Simulation summary

Formula & Case & Method & Remark & Result \\
\hline
α-quartz SiO$_2$(0001) with a bare, siloxane-reconstructed surface & etch step (*O)SiF3 + Cl2(g) → *OCl + SiClF3(g) (Cl2 breaking the last Si-O back bond; once the site has reacted with 3 HF), lateral cell size: 1.44 nm² & transition-state theory on rev-vdW-DF2//r²SCAN+rVV10 & r2SCAN+rVV10 missed its lab check on barriers; a lower path may exist & log10 of the rate of crossing the barrier in s⁻¹ (from the gas at 1 Torr, per free site, 25 °C) -37.2; log10 of the rate of crossing the barrier in s⁻¹ (from the gas at 1 Torr, per free site, 250 °C) -20.4; log10 of the rate of crossing the barrier in s⁻¹ (from the gas at 1 Torr, per free site, 600 °C) -11.3; log10 of the rate constant of crossing the barrier in s⁻¹ (from the adsorbed state, 25 °C) -30.7; log10 of the rate constant of crossing the barrier in s⁻¹ (from the adsorbed state, 250 °C) -12.8 \\
Ge(100)(2×1) with two H atoms per dimer (one on each Ge) & etch step (*Ge)2(*GeH)Ge• + SF4(g) → (*Ge)2(*GeH)GeF + SF3(g) (the dangling bond taking F from SF4), lateral cell size: 1.28 nm² & transition-state theory on HSE06-D3(BJ)//r²SCAN+rVV10 & this method missed its lab check on barriers; semilocal DFT tends to lower or remove radicals' barriers & log10 of the rate of crossing the barrier in s⁻¹ (from the gas at 1 Torr, per free site, 25 °C) -2.5; log10 of the rate of crossing the barrier in s⁻¹ (from the gas at 1 Torr, per free site, 250 °C) -0.6; log10 of the rate of crossing the barrier in s⁻¹ (from the gas at 1 Torr, per free site, 600 °C) 0.7; log10 of the rate constant of crossing the barrier in s⁻¹ (from the adsorbed state, 25 °C) 2.8; log10 of the rate constant of crossing the barrier in s⁻¹ (from the adsorbed state, 250 °C) 7.2; log10 of the rate constant of crossing the barrier in s⁻¹ (from the adsorbed state, 600 °C) 9.5 \\